{"formula": "ZnInGaO4", "sg": "R3m", "case": "Ce on In's site, ordered model, charge +1, no free-carrier scattering, 1e20 defects/cm³", "xc": "r2SCAN + T-matrix and Boltzmann transport", "remark": "this method missed its lab check on dopants that give free carriers; the defect's scattering is probably a little low; the real, disordered material conducts heat much less well", "mean phonon-defect scattering rate (0.5 THz) [ns⁻¹]": 0.010, "mean phonon-defect scattering rate (1 THz) [ns⁻¹]": 0.16, "mean phonon-defect scattering rate (1.5 THz) [ns⁻¹]": 0.92, "mean phonon-defect scattering rate (2 THz) [ns⁻¹]": 10, "mean phonon-defect scattering rate (3 THz) [ns⁻¹]": 37, "mean phonon-defect scattering rate (4 THz) [ns⁻¹]": 46}
{"formula": "zinc-blende InAs", "sg": "F-43m, no. 216", "case": "Nb at the In position, charge state +1, 1 unpaired electron, free-carrier scattering neglected, defect concentration 1 × 10²⁰ cm⁻³", "xc": "r2SCAN + T-matrix and Boltzmann transport", "remark": "this method missed its lab check on dopants that give free carriers; the defect's scattering is probably a little low; leaves out scattering by the defect's spin or reorientation; the host's gap nearly or wholly closes in this functional; sensitive to a small gap between the defect's levels", "mean phonon-defect scattering rate (0.5 THz) [ns⁻¹]": 0.14, "mean phonon-defect scattering rate (1 THz) [ns⁻¹]": 5.7, "mean phonon-defect scattering rate (1.5 THz) [ns⁻¹]": 43, "mean phonon-defect scattering rate (2 THz) [ns⁻¹]": 55}
{"formula": "C", "sg": "Fd-3m", "case": "interstitial Ar, neutral, 1e20 defects/cm³", "xc": "r2SCAN + T-matrix and Boltzmann transport", "remark": "this method missed its lab check", "mean phonon-defect scattering rate (4 THz) [ns⁻¹]": 0.75, "mean phonon-defect scattering rate (6 THz) [ns⁻¹]": 7.1, "mean phonon-defect scattering rate (8 THz) [ns⁻¹]": 220, "mean phonon-defect scattering rate (12 THz) [ns⁻¹]": 140, "mean phonon-defect scattering rate (16 THz) [ns⁻¹]": 140, "mean phonon-defect scattering rate (24 THz) [ns⁻¹]": 140}
{"formula": "beta-Ga2O3", "sg": "C2/m", "case": "Mn on Ga's site, octahedral Ga site, charge +1, 3 unpaired electrons, no free-carrier scattering, 1e20 defects/cm³", "xc": "r2SCAN + T-matrix and Boltzmann transport", "remark": "this method missed its lab check on dopants that give free carriers; the defect's scattering is probably a little low; leaves out scattering by the defect's spin or reorientation; the longest shear waves are probably too slow", "mean phonon-defect scattering rate (1 THz) [ns⁻¹]": 0.065}
{"formula": "cubic BAs", "sg": "F-43m, no. 216", "case": "Y at the B position, 1×10²⁰ cm⁻³ defects in the +2 charge state, Y displaced from the lattice site on relaxation, without phonon–carrier scattering", "xc": "r2SCAN + T-matrix and Boltzmann transport", "remark": "this method missed its lab check on dopants that give free carriers; rough, as its electronic state depends on the k-points; sensitive to a small gap between the defect's levels", "mean phonon-defect scattering rate (1.5 THz) [ns⁻¹]": 6.4, "mean phonon-defect scattering rate (2 THz) [ns⁻¹]": 370, "mean phonon-defect scattering rate (3 THz) [ns⁻¹]": 89, "mean phonon-defect scattering rate (4 THz) [ns⁻¹]": 140, "mean phonon-defect scattering rate (6 THz) [ns⁻¹]": 100, "mean phonon-defect scattering rate (8 THz) [ns⁻¹]": 120}
{"formula": "diamond cubic Si", "sg": "Fd-3m, no. 227", "case": "substitutional Rh atom, neutral charge state, 1 unpaired electron, defect concentration 1 × 10²⁰ cm⁻³", "xc": "HSE06 (partly with r2SCAN force constants) + T-matrix and Boltzmann transport", "remark": "the same calculation in r2SCAN missed its lab check; leaves out scattering by the defect's spin or reorientation; rough, as its electronic state depends on the k-points", "mean phonon-defect scattering rate (1 THz) [ns⁻¹]": 19, "mean phonon-defect scattering rate (1.5 THz) [ns⁻¹]": 900, "mean phonon-defect scattering rate (2 THz) [ns⁻¹]": 69, "mean phonon-defect scattering rate (3 THz) [ns⁻¹]": 190, "mean phonon-defect scattering rate (4 THz) [ns⁻¹]": 130, "mean phonon-defect scattering rate (6 THz) [ns⁻¹]": 120}
{"formula": "w-AlN", "case": "Zr at the Al position, q = -1, S = 2/2, without phonon–carrier scattering, n_def = 1×10²⁰ cm⁻³", "xc": "PBEsol (partly with r2SCAN force constants) + T-matrix and Boltzmann transport", "remark": "the same calculation in r2SCAN missed its lab check on dopants that give free carriers; the defect's scattering is probably a little low; leaves out scattering by the defect's spin or reorientation; from a small supercell, whose images affect the defect strongly", "mean phonon-defect scattering rate (2 THz) [ns⁻¹]": 2.8, "mean phonon-defect scattering rate (3 THz) [ns⁻¹]": 37, "mean phonon-defect scattering rate (4 THz) [ns⁻¹]": 400, "mean phonon-defect scattering rate (6 THz) [ns⁻¹]": 210, "mean phonon-defect scattering rate (8 THz) [ns⁻¹]": 150, "mean phonon-defect scattering rate (12 THz) [ns⁻¹]": 140}
{"formula": "bixbyite In2O3", "sg": "Ia-3, no. 206", "case": "Ni in an interstitial position, q = +2, S = 2/2, without phonon–carrier scattering, n_def = 1×10²⁰ cm⁻³", "xc": "r2SCAN + T-matrix and Boltzmann transport", "remark": "this method missed its lab check on dopants that give free carriers; the defect's scattering is probably a little low; leaves out scattering by the defect's spin or reorientation", "mean phonon-defect scattering rate (0.5 THz) [ns⁻¹]": 0.032, "mean phonon-defect scattering rate (1 THz) [ns⁻¹]": 0.58, "mean phonon-defect scattering rate (1.5 THz) [ns⁻¹]": 3.7, "mean phonon-defect scattering rate (2 THz) [ns⁻¹]": 17, "mean phonon-defect scattering rate (3 THz) [ns⁻¹]": 97, "mean phonon-defect scattering rate (4 THz) [ns⁻¹]": 100}